Simulation summary

CaTl$_2$K$_3$O$_6$ (C2/m)
functional: r²SCAN
m$_e$* (DOS): 2.9 m0
N$_C$ (300 K): 1.3e+20 cm^-3
CB1–CB2 separation within the CBM spin channel: 2.54 eV
energy offset to the CBM of the other spin channel: 1.84 eV
hole eff. mass: 2.9 m0
m$_{dh}$*: 6.3 m0

Ga$_2$Ni$_4$Y$_2$Ca (C2/m)
functional: r²SCAN
DOS at the Fermi level: 0.62 per eV per atom